Calculated properties

SrRh2GaSn in P4/nmm was studied in r²SCAN, where its 4d-projected electron count per Rh site in the occupied bands equals 8.6, its occupied Rh 4d band center relative to the Fermi level equals -2.44 eV, its 4s-projected electron count per Ga site in the occupied bands equals 1.3, its occupied Ga 4s band center relative to the Fermi level equals -6.70 eV, its 4p-projected electron count per Ga site in the occupied bands equals 2.0 and its occupied Ga 4p band center relative to the Fermi level equals -3.18 eV.